According to r2SCAN, the (110) surface of AcAl3 (Cmcm) has a surface energy of 1.0 J/m2.

At the r2SCAN level, the (021) facet of Cs3K9B24O40Br4 (No. 8) shows a surface energy of 0.5 J/m2.

According to r2SCAN, the (001) facet of Cu2HgSnSeS3 (No. 8) has a surface energy of 0.3 J/m2.

According to r2SCAN, the (131) facet of SrCa3Cd2O6 (No. 12) has a surface energy of 0.7 J/m2.

At the r2SCAN level, the (041) facet of Zr3Ni2Si3 (No. 63) (spin-restricted) shows a surface energy of 2.1 J/m2.

At the r²SCAN+rVV10 level, the (103) surface of Li2CdSnSe4 (I-42m) shows a surface energy of 0.6 J/m2.

According to r²SCAN+rVV10, the (100) facet of MgCN2 (No. 122) (remark: may be polar) has a surface energy of 3.5 J/m2.

At the r2SCAN level, the (001) facet of IrBH (No. 129) shows a surface energy of 0.0 J/m2.